| Formula | Space group | System | Functional | Result |
|---|---|---|---|---|
| Nb3AsP2 | Imm2 | -1% uniaxial strain along [100] | PBE | longest Nb–X distance (X = first-shell neighbor) 2.628 Å; avg. transverse strain ε$_{T}$ 0.350 % |
| B2 RuTa | - | - | PBEsol | density of states within about 0.2 eV of the Fermi energy 1.535 states/eV per atom; ⟨v$_{F}$⟩ 3.480 10⁵ m/s |